Calculated properties

According to r2SCAN, tetragonal VTaP2O10 (P4mm) has a bulk modulus of 107 GPa.
According to PBEsol, tetragonal CuAg4La5 (P4/mmm) has a bulk modulus of 58 GPa.
At the r2SCAN level, hexagonal Mn2RbCsBr6 (P-6m2) (remark: not the ground state) shows a bulk modulus of 15 GPa.
At the PBEsol level, hexagonal AgYbGe (P-62m) shows a bulk modulus of 80 GPa.
According to r2SCAN, MgHgZn2Se3S (Cm) has a bulk modulus of 58 GPa.
At the PET-OMat-S (machine-learned potential) level, In3Al3N5As (Cm) shows a bulk modulus of 110 GPa.
At the PET-MAD-S 1.6 (machine-learned potential) level, monoclinic Ge4Sn3Si3C6 (Cm) shows a bulk modulus of 129 GPa.
At the PBEsol level, orthorhombic Al9NbTi2 (Immm) shows a bulk modulus of 119 GPa.
According to PET-OMat-S (machine-learned potential), rhombohedral V2ZrTa3Hf3 (R3) has a bulk modulus of 127 GPa.
According to r2SCAN, triclinic Ag2CaSrO4 (P-1) has a bulk modulus of 98 GPa.
At the PET-OMat-S+D3(BJ) (machine-learned potential) level, Y2Sc8AlGaN12 (Cm) shows a bulk modulus of 199 GPa.
According to MACE-MPA-0 (machine-learned potential), orthorhombic AgIrMoW (Pmm2) has a bulk modulus of 217 GPa.
At the PBEsol level, rhombohedral Sn2Pd4YMg (R-3m) shows a bulk modulus of 121 GPa.
According to PET-MAD-S 1.6 (machine-learned potential), tetragonal La8As4SbP3 (I4/mmm) has a bulk modulus of 60 GPa.
According to PBEsol, ZnSiO3 (Pnma) has a bulk modulus of 263 GPa. Experiment gives ZnSiO3 (ilmenite) a bulk modulus of 216 GPa (K' assumed 4, static compression XRD).
At the PBEsol level, Na3LiH4Se4 (P2) shows a bulk modulus of 13 GPa.
At the r2SCAN level, monoclinic Ag3Sc3Te2Se4 (C2/m) shows a bulk modulus of 63 GPa.
At the PET-OMat-S (machine-learned potential) level, triclinic Sn3GeRuP4 (P1) shows a bulk modulus of 81 GPa.
According to PBEsol, orthorhombic ordered Ta0.25Nb0.75Au2 (Immm) has a bulk modulus of 210 GPa.
According to MACE-MPA-0 (machine-learned potential), tetragonal CrNb4N5 (I4/m) has a bulk modulus of 266 GPa.
According to r2SCAN, monoclinic NiRhV4Ta2 (Pm) has a bulk modulus of 221 GPa.
According to SevenNet-0 (machine-learned potential), trigonal GaTaHfC (P-3m1) has a bulk modulus of 134 GPa.
At the SevenNet-0 (machine-learned potential) level, rhombohedral MnLiCl3 (R-3) shows a bulk modulus of 18 GPa.
At the PBEsol level, tetragonal plutonium(III) oxyfluoride (PuOF) (P4/nmm) shows a bulk modulus of 131 GPa.
According to MACE-MPA-0 (machine-learned potential), cubic AlPbO3 (Pm-3m) has a bulk modulus of 134 GPa.
According to PET-MAD-S 1.6 (machine-learned potential), monoclinic Ga2ZnBa8 (C2/m) has a bulk modulus of 13 GPa.
According to MACE-MPA-0 (machine-learned potential), monoclinic Zn2HgCdMg4Se8 (Pm) has a bulk modulus of 46 GPa.
According to r2SCAN, KRb5Br6 (Cm) has a bulk modulus of 14 GPa.
At the PET-OMat-S (machine-learned potential) level, trigonal In2AgNi2 (P3m1) shows a bulk modulus of 95 GPa.
According to HSE06, LaPtSiGe (Amm2) has a bulk modulus of 119 GPa.
According to r2SCAN, monoclinic Ta2CaSrN2O4 (Pm) has a bulk modulus of 160 GPa.
According to PBEsol, orthorhombic CuPSe (Pnma) has a bulk modulus of 81 GPa.